Computed values

With rev-vdW-DF2, we obtain for an ordered monolayer of the thiol C2H6S (R-SH → RS* + ½ H2, R = ethyl) on adsorbate-free Cu(100) surface (coverage 4.51 molecules nm⁻², 2 per surface cell) (remark: this kind of calculation missed its lab check; without the metal adatoms that real thiolates bind) a monolayer thickness (from the uncoated surface's top atom to the molecules', not counting H) of 3.7 Å.
Calculations on an ordered monolayer of the thiol C4H10S (R-SH → RS* + H*, R = butyl, H* on a surface anion) on bare monoclinic HfO2(001) (2.53 molecules per nm², 2 per cell) with rev-vdW-DF2 (remark: this kind of calculation missed its lab check) yield a monolayer thickness (from the uncoated surface's top atom to the molecules', not counting H) of 4.3 Å.